When the gas-phase dissociative electron attachment e⁻ + Co(allyl)(CO) → Co(CO)⁻ + allyl is calculated with PBE0-D3(BJ)//ωB97X-D3(BJ) (remark: not checked against measurements), the thermochemical threshold energy at 0 K is 1.88 eV. We ran transition-state theory on optB88-vdW//r2SCAN+rVV10 on the reaction N-H* + MoCl5 → N-MoCl4* + HCl on NH<sub>2</sub>-covered SiO<sub>2</sub>(101) in the α-cristobalite phase with an areal density of 4.9 NH<sub>2</sub>/nm² (1.63 nm² surface unit cell, gas-phase pressure of 10 Pa) (remark: not checked against measurements; the adsorbed by-product has given its proton to another atom; the slab has a lower form; the surface is metastable, as it has a lower form) and found that its Arrhenius activation energy of desorption of the gaseous product (250 °C) is 0.70 eV and its log10 of the rate constant of desorption of the gaseous product in s⁻¹ (250 °C) is 9.9. We ran hybrid DFT (HSE06) on B incorporated on the Ge sublattice next to a Si vacancy in zincblende Si<sub>0.5</sub>Ge<sub>0.5</sub> (an ordered alloy, charge -1, spin 1, about C3v symmetry, nucleus: Si with 4 Ge at 2.40 to 2.42 Å, 2.42 Å from the atom with the most spin, mean of 6 alike) (remark: the ground state is unsure; the isotropic part lacks core polarization) and found that its principal ²⁹Si hyperfine value (smallest in size) is -11.6 MHz, its principal ²⁹Si hyperfine value (middle in size) is -12.6 MHz and its principal ²⁹Si hyperfine value (largest in size) is -21.5 MHz. When the reaction CH3C(CH2)C(CH3)CH2O* → dmbd* + O* on Ru(10-15) (dmbd: 2,3-dimethylbutadiene) is calculated with rev-vdW-DF2 (remark: this method missed its lab check), the activation barrier from the adsorbed reactant is 0.74 eV. When the gas-phase reaction Hf(NHMe)(OMe)3 → HfH(OMe)3 + HN=CH2 is calculated with ωB97M(2)//PBE0-D3(BJ) (remark: not checked against measurements; the saddle lies below the separated products), the activation enthalpy at 298 K (one step) is 178.0 kJ/mol. We ran optB88-vdW//r2SCAN+rVV10 on H2O adsorbed on a full inhibitor layer of ethanol (bound by EtOH + OH* → C2H5O* + H2O; 5.4 per nm²) on amorphous Al<sub>2</sub>O<sub>3</sub> surface bearing 7.2 OH groups per nm² (1.11 nm² surface unit cell) (remark: r2SCAN+rVV10 missed its lab check on layers' densities and losses; one patch of a glass that a learned potential made; the reference surface relaxed to a lower form; the slab has a lower form) and found that its molecular adsorption energy (negative if bound) is -0.83 eV. We ran transition-state theory on rev-vdW-DF2//r2SCAN+rVV10 on the reaction Mo(C6H6)2 → C12H11Mo* + H* (by C-H scission) on clean Pt(111) (1.07 nm² surface unit cell, gas-phase pressure of 10 Pa) (remark: this method missed its lab check on sticking probabilities; crowded by its periodic images; its electronic state is in doubt) and found that its log10 of the reverse rate constant in s⁻¹ (250 °C) is 4.6 and its log10 of the reaction probability per collision (250 °C) is 0.0. When an O atom (bonded to 2 In, 1 Ga and 1 Zn at 1.83 to 2.40 Å) in a-In–Ga–Zn–O with cation ratio In:Ga:Zn = 5:1:3 (quenched, defect-free, sample ID 1) is calculated with LAK on r2SCAN geometries (remark: such values missed their lab check; a learned potential made the glass), the quadrupole coupling C_Q of ¹⁷O is 1.55 MHz. When trimethylchlorosilane (TMCS) adsorbed on clean Ta(110) (0.81 intact molecules per nm²) is calculated with r2SCAN+rVV10 (remark: this method missed its lab check; at best metastable, as a reacted form is lower in r2SCAN+rVV10), the adsorption energy (negative if bound) is -0.91 eV. When an O atom (bonded to 2 In and 1 Ga; 3.70 Å from the defect) at interstitial H (charge -1; as a hydroxyl; nearest metals Zn at 2.3 Å, Zn at 2.6 Å, In at 2.9 Å, In at 3.0 Å and In at 3.3 Å) in low-density amorphous InGaZnO<sub>4</sub> (5.24 g/cm³) is calculated with DFT (r2SCAN) (remark: such values missed their lab check; a learned potential made the glass; metals trap two of the electrons, and in HSE06 such forms are almost never as stable as charge +1), the quadrupole coupling C_Q of ¹⁷O is 4.62 MHz and the field-gradient asymmetry η is 0.87. We ran hybrid DFT (HSE06) on substitutional Cl at the O site in a-InGaZnO with In:Ga:Zn = 1:1:4 (threefold O site in the pristine host, with Ga at 1.82 Å and Zn at 1.90 and 1.94 Å) (remark: a learned potential made the glass; not checked against measurements; one site in one model) and found that its transition level below conduction band (+1/-1) is -0.35 eV. We ran DFT (r2SCAN) on Sn diffusion by exchange with a vacancy in nickel monosilicide (NiSi) (Pnma) (Si sublattice, paired with V_Si, lattice parameters b < a < c) (remark: this method missed its lab check; an upper bound) and found that its activation energy of diffusion at a fixed vacancy concentration is 1.15 eV. We ran rev-vdW-DF2 on HfS<sub>2</sub> on ZrS<sub>2</sub> (antiparallel heterobilayer, AbC AcB stacking) (registry given bottom first, anions in caps, strained to a shared lattice constant a) (remark: not checked against measurements) and found that its electrostatic potential step (vacuum above minus below) is 70.5 mV, its interlayer shear mode of rigid layers is 15.4 cm-1 and its interlayer breathing mode of rigid layers is 36.0 cm-1. We ran scalar-relativistic LDA on an isolated pair of neutral Be and Br atoms (lowest electronic state found, head-on collision, by centre-of-mass energy) (remark: not checked against measurements) and found that its distance of closest approach (at 1 eV) is 1.409 Å, its distance of closest approach (at 3 eV) is 1.348 Å, its distance of closest approach (at 10 eV) is 1.211 Å, its distance of closest approach (at 30 eV) is 1.011 Å, its distance of closest approach (at 100 eV) is 0.734 Å and its distance of closest approach (at 300 eV) is 0.518 Å. We ran LAK on r2SCAN geometries on an In atom (neighbours O at 2.02, 2.10, 2.11, 2.20 and 2.27 Å; nearest metal Ga at 3.17 Å; 5.28 Å from the defect) at an O vacancy (charge +1; the missing O was bonded to 1 In and 2 Ga; nearest metals Ga at 2.1 Å, Ga at 2.5 Å, In at 2.6 Å, In at 3.3 Å and Ga at 3.3 Å) in non-crystalline In-Ga oxide of metal composition In:Ga = 2:1 (remark: a learned potential made the glass; it may ionize in a larger cell; this form is never the stable one in HSE06) and found that its net s spin on the atom (in its PAW sphere) is 0.007 electrons, its net p spin on the atom (in its PAW sphere) is 0.002 electrons and its net d spin on the atom (in its PAW sphere) is 0.000 electrons. When [Al(C<sub>3</sub>H<sub>5</sub>O<sub>3</sub>)(H<sub>2</sub>O)<sub>4</sub>]²⁺ in aqueous solution (octahedral, singlet, ligand bound by 1 alcohol OH and 1 carboxyl O, protonated at coordinated alcohol O; ligand, in any protonation state: L-lactate) is calculated with B3LYP-D4/C-PCM with no outer waters, the O-H bond length of the most positive H is 0.973 Å, the zero-point energy is 491.2 kJ/mol and the coordination number of Al is 6.